First-principles data

| compound | case | functional | remark | E_seg^FS, substitutional solute from bulk RuAl to the RuAl fracture surface (negative = bound) [eV] |
|---|---|---|---|---|
| W substituting for Ru at the coincidence interface of RuAl(110) with Ta-terminated WC-type TaN(0001) | one solute atom per 1.51 nm², matched at 6:10 surface cells, rotated by 24.7°, TaN strained by 1.6% and -0.5% | r2SCAN | not checked against measurements; an idealized interface, with no sites tried inside the TaN; the host has moments that may be an artifact; the conductor would break within itself first | -0.99 |